| formula | space group | theory | result |
|---|---|---|---|
| orthorhombic CrSiAsO | Pmc21 | DFT-r2SCAN | mean phonon frequency 301 cm-1; Debye temperature of the mean phonon frequency 577 K; widest phonon gap 327 cm-1; zero point energy 55.9 meV/atom; isochoric specific heat at 298 K 0.479 J/(g K) |
| Er2SiO5 | P21/c | DFT-r2SCAN | mean phonon frequency (Er) 139 cm-1; mean phonon frequency (Si) 596 cm-1; mean phonon frequency (O) 476 cm-1 |
| Ba2P7Cl | P21/m | r²SCAN+rVV10 | mean phonon frequency (Ba) 78 cm-1; mean phonon frequency (P) 284 cm-1; mean phonon frequency (Cl) 113 cm-1 |
| monoclinic Cu4FeGe2S7 | C2 | DFT-r2SCAN | mean phonon frequency (Cu) 120 cm-1; mean phonon frequency (Fe) 177 cm-1; mean phonon frequency (Ge) 196 cm-1; mean phonon frequency (S) 274 cm-1 |
| monoclinic CaYAgSe3 | P21/m | DFT-r2SCAN | mean phonon frequency (Ag) 94 cm-1; mean phonon frequency (Ca) 135 cm-1; mean phonon frequency (Y) 140 cm-1; mean phonon frequency (Se) 132 cm-1 |
| cubic TiRuRhGa | F-43m | DFT-r2SCAN | mean phonon frequency 202 cm-1; Debye temperature of the mean phonon frequency 387 K; widest phonon gap 0 cm-1; zero point energy 37.5 meV/atom; isochoric specific heat at 298 K 0.286 J/(g K) |
| monoclinic BaLaZrN3 | P21/m | DFT-r2SCAN | mean phonon frequency (Ba) 99 cm-1; mean phonon frequency (La) 128 cm-1; mean phonon frequency (Zr) 214 cm-1; mean phonon frequency (N) 374 cm-1 |
| CuRuTeO6 | C2/c | DFT-r2SCAN | mean phonon frequency 361 cm-1; Debye temperature of the mean phonon frequency 692 K; widest phonon gap 12 cm-1; zero point energy 67.1 meV/atom; isochoric specific heat at 298 K 0.439 J/(g K) |
| triclinic CuMg2(PO4)2 | P-1 | DFT-r2SCAN | mean phonon frequency (Cu) 209 cm-1; mean phonon frequency (Mg) 321 cm-1; mean phonon frequency (P) 645 cm-1; mean phonon frequency (O) 531 cm-1 |
| MgHf3N4 | Pm-3m | DFT-r2SCAN | mean phonon frequency (Mg) 314 cm-1; mean phonon frequency (Hf) 148 cm-1; mean phonon frequency (N) 511 cm-1 |
| cubic LaMn3Ga4O12 | Im-3 | r²SCAN+U | mean phonon frequency (La) 146 cm-1; mean phonon frequency (Mn) 264 cm-1; mean phonon frequency (Ga) 236 cm-1; mean phonon frequency (O) 456 cm-1 |
| tetragonal AgAuGa2Te4 | I-4 | r²SCAN+rVV10 | mean phonon frequency (Ag) 83 cm-1; mean phonon frequency (Au) 52 cm-1; mean phonon frequency (Ga) 159 cm-1; mean phonon frequency (Te) 116 cm-1 |
| triclinic Ba2UO2(PO4)2 | P-1 | DFT-r2SCAN | mean phonon frequency (Ba) 92 cm-1; mean phonon frequency (U) 146 cm-1; mean phonon frequency (P) 632 cm-1; mean phonon frequency (O) 468 cm-1 |
| monoclinic CuBr2 | C2/m | r²SCAN+rVV10 | mean phonon frequency 124 cm-1; Debye temperature of the mean phonon frequency 238 K; widest phonon gap 45 cm-1; zero point energy 23.1 meV/atom; isochoric specific heat at 298 K 0.322 J/(g K) |
| rhombohedral Ba(NH3)2Br2 | R-3m | r²SCAN+rVV10 | mean phonon frequency (Ba) 77 cm-1; mean phonon frequency (N) 484 cm-1; mean phonon frequency (H) 1681 cm-1; mean phonon frequency (Br) 88 cm-1 |
| CaAlGeF | P4/nmm | DFT-r2SCAN | mean phonon frequency (Ca) 172 cm-1; mean phonon frequency (Al) 272 cm-1; mean phonon frequency (Ge) 154 cm-1; mean phonon frequency (F) 252 cm-1 |
| melilite-type Ba2CuGe2O7 | - | DFT-r2SCAN | mean phonon frequency (Ba) 96 cm-1; mean phonon frequency (Cu) 175 cm-1; mean phonon frequency (Ge) 292 cm-1; mean phonon frequency (O) 420 cm-1 |
| tetragonal Sr2Ti2As2OF2 | I4/mmm | DFT-r2SCAN | mean phonon frequency (Sr) 129 cm-1; mean phonon frequency (Ti) 218 cm-1; mean phonon frequency (As) 153 cm-1; mean phonon frequency (O) 421 cm-1; mean phonon frequency (F) 258 cm-1 |
| BaAg2ZnF8 | P-1 | DFT-r2SCAN | mean phonon frequency (Ag) 145 cm-1; mean phonon frequency (Ba) 100 cm-1; mean phonon frequency (Zn) 178 cm-1; mean phonon frequency (F) 256 cm-1 |
| rhombohedral Cu3CrO6 | R-3 | DFT-r2SCAN | mean phonon frequency 333 cm-1; Debye temperature of the mean phonon frequency 639 K; widest phonon gap 6 cm-1; zero point energy 61.9 meV/atom; isochoric specific heat at 298 K 0.582 J/(g K) |
| monoclinic Gd3SbO3 | C2/m | DFT-r2SCAN | mean phonon frequency (Gd) 123 cm-1; mean phonon frequency (Sb) 107 cm-1; mean phonon frequency (O) 366 cm-1 |
| cubic Ba4Ir6O19 | I23 | DFT-r2SCAN | mean phonon frequency 346 cm-1; Debye temperature of the mean phonon frequency 663 K; widest phonon gap 41 cm-1; zero point energy 64.3 meV/atom; isochoric specific heat at 298 K 0.278 J/(g K) |
| orthorhombic LiZn(SO4)F | Pnma | DFT-r2SCAN | mean phonon frequency (Li) 321 cm-1; mean phonon frequency (Zn) 176 cm-1; mean phonon frequency (S) 695 cm-1; mean phonon frequency (O) 516 cm-1; mean phonon frequency (F) 282 cm-1 |
| triclinic C12H12N2O6 | P-1 | r²SCAN+rVV10 | mean phonon frequency (C) 880 cm-1; mean phonon frequency (H) 1674 cm-1; mean phonon frequency (O) 492 cm-1; mean phonon frequency (N) 777 cm-1 |
| rhombohedral CoNiSi4 | R-3m | DFT-r2SCAN | mean phonon frequency (Co) 264 cm-1; mean phonon frequency (Ni) 238 cm-1; mean phonon frequency (Si) 326 cm-1 |
| orthorhombic Bi2CuIrO8 | Cmmm | DFT-r2SCAN | mean phonon frequency 312 cm-1; Debye temperature of the mean phonon frequency 598 K; widest phonon gap 39 cm-1; zero point energy 58.0 meV/atom; isochoric specific heat at 298 K 0.301 J/(g K) |
| Ca2BiF | P21/c | r²SCAN+rVV10 | mean phonon frequency (Ca) 170 cm-1; mean phonon frequency (Bi) 69 cm-1; mean phonon frequency (F) 277 cm-1 |
| K2Te | Fm-3m | r²SCAN+rVV10 | mean phonon frequency (K) 104 cm-1; mean phonon frequency (Te) 70 cm-1 |
| C12H8FeMoN2O4 | P21/m | r²SCAN+rVV10 | mean phonon frequency (N) 739 cm-1; mean phonon frequency (H) 1653 cm-1; mean phonon frequency (Fe) 223 cm-1; mean phonon frequency (Mo) 293 cm-1; mean phonon frequency (C) 873 cm-1; mean phonon frequency (O) 400 cm-1 |
| Pt2SnS6 | C2/m | r²SCAN+rVV10 | mean phonon frequency (Pt) 156 cm-1; mean phonon frequency (Sn) 145 cm-1; mean phonon frequency (S) 286 cm-1 |
| monoclinic Cu2HgSnTe3S | Cm | r²SCAN+rVV10 | mean phonon frequency 127 cm-1; Debye temperature of the mean phonon frequency 243 K; widest phonon gap 52 cm-1; zero point energy 23.6 meV/atom; isochoric specific heat at 298 K 0.222 J/(g K) |
| monoclinic InF2 | C2/m | DFT-r2SCAN | mean phonon frequency (In) 138 cm-1; mean phonon frequency (F) 270 cm-1 |